Calculated properties

| Crystal | Space group | Case | Theory | Remark | Result |
|---|---|---|---|---|---|
| ordered Hg0.125Zn0.875S0.75Se0.25 | P3m1 | neutral zinc vacancy (site 6 of 7), 48-atom cell | r2SCAN | doubtful: the moment doesn't fit the electron count, so bands are partly filled on this k-mesh | total spin moment ms of the cell 0.732 Bohr magnetons; largest atomic spin magnetic moment 0.052 Bohr magnetons |
| ordered Hf0.5Ti0.5S2 | P2_1/m | neutral sulfur vacancy (next to 2 Hf and 1 Ti), 36-atom cell | r2SCAN+D3(BJ) | - | total spin moment ms of the cell 2 Bohr magnetons; largest atomic spin magnetic moment 0.343 Bohr magnetons |
| NaLa2TaO6 (sodium lanthanum tantalum oxide) | R3 | neutral sodium on the lanthanum site (site 1 of 2), 30-atom cell | B3PW91 | - | total spin moment ms of the cell 2 Bohr magnetons |
| Ga4Al4N7P | Cm | neutral Al vacancy (site 2 of 4), 32-atom cell | TASK | doubtful: a label or description may not fit the structure that was computed | total spin moment ms of the cell 0.383 Bohr magnetons; largest atomic spin magnetic moment 0.237 Bohr magnetons |
| Ag3VSe4 (silver vanadium selenide) | P-43m | neutral vanadium on the silver site, 32-atom cell | MGGAC | - | total spin moment ms of the cell 3.988 Bohr magnetons; largest atomic spin magnetic moment 1.916 Bohr magnetons |
| Cd2SnSe4 (cadmium tin selenide) | I-42m | substitutional antimony on the selenium site, 1 in 20 | GAM | - | total spin moment ms of the cell 1 Bohr magnetons; largest atomic spin magnetic moment 0.282 Bohr magnetons |
| MgMoN2 | P63/mmc | Cr substituting for Mg, 1 in 8 | PBEsol | - | total spin moment ms of the cell 4.002 Bohr magnetons; largest atomic spin magnetic moment 3.096 Bohr magnetons |
| Mg2SiO4 | P-3m1 | substitutional zirconium on the magnesium site (site 1 of 2), 1 in 8 | PBEsol | doubtful: the moment doesn't fit the electron count, so bands are partly filled on this k-mesh | total spin moment ms of the cell 1.498 Bohr magnetons; largest atomic spin magnetic moment 0.990 Bohr magnetons |
| pyrite-type SnO2 | - | substitutional cobalt on the tin site, 1 in 8 | r2SCAN | - | total spin moment ms of the cell 5 Bohr magnetons; largest atomic spin magnetic moment 3.238 Bohr magnetons |
| wurtzite MgTe | P63mc | Hf substituting for Mg, 1 in 18 | r2SCAN+D3(BJ) | - | total spin moment ms of the cell 2 Bohr magnetons; largest atomic spin magnetic moment 1.135 Bohr magnetons |
| CrGaSe3 (chromium gallium selenide) | P-1 | substitutional aluminum on the gallium site, 1 in 6 | LDA | - | total spin moment ms of the cell 18 Bohr magnetons; largest atomic spin magnetic moment 3.321 Bohr magnetons |
| Ca3TeO6 | P21/c | Ag substituting for Ca (6-fold site), 1 in 12 | PBEsol | - | total spin moment ms of the cell 1 Bohr magnetons; largest atomic spin magnetic moment 0.403 Bohr magnetons |
| CsRbTeF6 | P3 | neutral F vacancy (4-fold site), 27-atom cell | mTASK | - | total spin moment ms of the cell 1 Bohr magnetons; largest atomic spin magnetic moment 0.479 Bohr magnetons |
| SrCuO6I | P312 | neutral H interstitial, 27-atom cell | r2SCAN | doubtful: two programs disagree under PBEsol | total spin moment ms of the cell 5 Bohr magnetons; largest atomic spin magnetic moment 1.020 Bohr magnetons |
| Cs2OsZnC6N6 | Fm-3m | substitutional rhodium on the osmium site, 1 in 4 | PBEsol | - | total spin moment ms of the cell 0.998 Bohr magnetons; largest atomic spin magnetic moment 0.494 Bohr magnetons |
| MgZnSSe | Cm | Cu substituting for Zn (next to 1 S and 3 Se), 1 in 8 | DD-r2SCANH | - | total spin moment ms of the cell 1 Bohr magnetons; largest atomic spin magnetic moment 0.337 Bohr magnetons |
| Cs3CdBr5 (cesium cadmium bromide) | I4/mcm | substitutional gallium on the cadmium site, 1 in 4 | TM | - | total spin moment ms of the cell 1 Bohr magnetons; largest atomic spin magnetic moment 0.326 Bohr magnetons |
| Zr2TiGeO8 | Cmmm | P substituting for O (next to 1 Ge and 2 Zr), 1 in 32 | r2SCAN | - | total spin moment ms of the cell 1 Bohr magnetons; largest atomic spin magnetic moment 0.418 Bohr magnetons |
| AgTaCl6 (silver tantalum chloride) | R-3 | neutral silver vacancy, 32-atom cell | MS1 | - | total spin moment ms of the cell 0.999 Bohr magnetons; largest atomic spin magnetic moment 0.146 Bohr magnetons |
| InAl2P3 (indium aluminum phosphide) | P3m1 | substitutional zinc on the aluminum site (site 4 of 4), 1 in 16 | PBEsol+D3(BJ) | doubtful | total spin moment ms of the cell 0.493 Bohr magnetons; largest atomic spin magnetic moment 0.060 Bohr magnetons |
| Cs2PbCrCl6 | I4/m | Bi substituting for Pb, 1 in 4 | HISS | - | total spin moment ms of the cell 17 Bohr magnetons; largest atomic spin magnetic moment 3.744 Bohr magnetons |
| Ni2Mo3O8 (nickel molybdenum oxide) | P6_3mc | substitutional gold on the nickel site (6-fold site), 1 in 4 | TM | doubtful: the moment doesn't fit the electron count, so bands are partly filled on this k-mesh | total spin moment ms of the cell 5.878 Bohr magnetons; largest atomic spin magnetic moment 1.588 Bohr magnetons |
| ordered Ba0.5Sr0.25Ca0.25Te | P2/m | substitutional bismuth on the tellurium site (next to 3 Ba, 2 Ca and 1 Sr), 1 in 16 | AM05 | - | total spin moment ms of the cell 0.996 Bohr magnetons; largest atomic spin magnetic moment 0.297 Bohr magnetons |
| Sr3TiO5 | I4/mcm | Rb substituting for Sr (10-fold site), 1 in 12 | r2SCAN+D3(BJ)-ATM | - | total spin moment ms of the cell 1 Bohr magnetons; largest atomic spin magnetic moment 0.270 Bohr magnetons |
| CuPbF6 | P-1 | neutral Pb-on-Cu antisite, 32-atom cell | PBEsol | - | total spin moment ms of the cell 3 Bohr magnetons; largest atomic spin magnetic moment 0.773 Bohr magnetons |
| Sr2FeAuO6 | R-3 | Ca substituting for Sr, 1 in 6 | r2SCAN+rVV10 | not the ground state | total spin moment ms of the cell 15 Bohr magnetons; largest atomic spin magnetic moment 3.816 Bohr magnetons |
| BN | P-6m2 | substitutional gold on the boron site (site 1 of 2), 5.56% Au | r2SCAN | - | total spin moment ms of the cell 2 Bohr magnetons; largest atomic spin magnetic moment 0.355 Bohr magnetons |
| SrMn2F6 | P-31m | neutral F interstitial, 27-atom cell | TM | - | total spin moment ms of the cell 29 Bohr magnetons; largest atomic spin magnetic moment 4.561 Bohr magnetons |
| ordered Cd0.125Zn0.875O | Pmm2 | substitutional nitrogen on the oxygen site (site 1 of 5), 1 in 16 | optB88-vdW | doubtful: the moment doesn't fit the electron count, so bands are partly filled on this k-mesh | total spin moment ms of the cell 0.798 Bohr magnetons; largest atomic spin magnetic moment 0.366 Bohr magnetons |
| Ca2AsI | P3m1 | substitutional tin on the arsenic site, 25% Sn | LDA | doubtful: the moment doesn't fit the electron count, so bands are partly filled on this k-mesh | total spin moment ms of the cell 0.727 Bohr magnetons; largest atomic spin magnetic moment 0.172 Bohr magnetons |
| tetragonal CaWO4 | - | substitutional manganese on the calcium site, 25% Mn | PBEsol | - | total spin moment ms of the cell 5 Bohr magnetons; largest atomic spin magnetic moment 4.440 Bohr magnetons |
| SrPdF5 (strontium palladium fluoride) | C2/c | substitutional gold on the palladium site, 16.7% Au | HSE06 | doubtful: a missing or small moment may come from starting with too little spin, or none | total spin moment ms of the cell 1 Bohr magnetons; largest atomic spin magnetic moment 0.678 Bohr magnetons |